First-principles data

At the LDA level, Pb4MgS3Se2 (I4mm) (on the lattice of Pb4CdS3Se2) shows a theoretical smallest direct gap of 0.348 eV.

At the PBEsol level, ScCuMnGe2 (I-4m2, tetragonal) shows a lowest optical phonon at the zone centre (negative if imaginary) of 113.9 cm⁻¹.

According to PET-OMat-S (machine-learned potential), Al8NP7 (P-4m2, tetragonal) has an energy of formation of -0.65 eV per atom.

According to SevenNet-l3i5 (machine-learned potential), Cs2POF5 (I4mm) has an elastic constant C44 of 5.76 GPa, a Poisson's ratio (Hill average) of 0.335, a longitudinal speed of sound in a polycrystal of 2.557 km/s, a transverse speed of sound in a polycrystal of 1.274 km/s and an elastic Debye temperature of 155.3 K.

At the LDA level, BaSr3Ag4Se6 (Cm, monoclinic) shows a theoretical band gap of 0.72 eV.

According to rMS-RPBEl, Pt7Ni (Fm-3m, cubic) has a spin polarisation near the Fermi level of -26.81 % and a largest spin moment on one atom of 1.094 μB.

At the PBEsol level, B4P3Sb (P3m1, trigonal) (-0.5% uniaxial strain along [1-100]) shows a lowest optical phonon at the zone centre (negative if imaginary) of 104.0 cm⁻¹.

At the AK13 level, InAsO4 (I41/a) shows a mean electron mass of 0.28 electron masses.

According to GFN1-xTB (tight binding), GaAl4As5 (I-4m2, tetragonal) has a bulk modulus of 65 GPa.

According to r2SCAN, LuWO4 (P2/c, monoclinic) has a density of states within about 0.4 eV of the Fermi level of 0.382 states/eV per atom.

At the LDA level, Pt3CdAg (P2/m, monoclinic) shows an energy of formation of -0.13 eV per atom.

At the optB88-vdW level, NbRu2RhAl2 (P4mm, tetragonal) shows a volume of 14.4 Å³ per atom.